[r²SCAN+rVV10] Pca2₁ Hf₀.₅Zr₀.₅O₂ with 6.25% La on cation sites, compensated by vacancies on 1.56% of O sites, (001) film at -1% biaxial strain, one quasi-random Hf15Zr15La2O63 cell, single domain, axis 1 the long one and 3 along the polarization as counted from fluorite (remark: not checked against measurements): effective thin-film piezoelectric coefficient d33,f (substrate-clamped, along the surface normal) = -3.45 pm/V
[DFT-HSE06] Pca2₁ Hf₀.₅Zr₀.₅O₂ with La on 6.25% and P on 6.25% of the cation sites, stress-free, one quasi-random Hf14Zr14La2P2O64 cell, single domain, axis 1 the long one and 3 along the polarization as counted from fluorite (remark: not checked against measurements; the polar phase is strongly distorted; a more distorted form of the stress-free polar phase is lower; functionals disagree widely): thin-film piezoelectric coefficient d33,f along c, substrate-clamped = 1.28 pm/V
[r²SCAN+rVV10] polar orthorhombic (Pca21) HfO2 with uncompensated vacancies on 1.56% of the O sites, (111) film at +2% biaxial strain, Hf32O63 cell, single domain, axis 1 the long one and 3 along the polarization as counted from fluorite (remark: not checked against measurements): effective thin-film piezoelectric coefficient d33,f (substrate-clamped, along the surface normal) = -0.85 pm/V
[DFT-PBEsol] Pca2₁ ZrO₂ with 12.5% Gd on cation sites, compensated by vacancies on 3.12% of O sites, (111) film at 0% biaxial strain, one quasi-random Zr28Gd4O62 cell, single domain, axis 1 the long one and 3 along the polarization as counted from fluorite (remark: not checked against measurements; a more distorted form of the stress-free polar phase is lower; functionals disagree widely): effective thin-film piezoelectric coefficient d33,f (substrate-clamped, along the surface normal) = -0.30 pm/V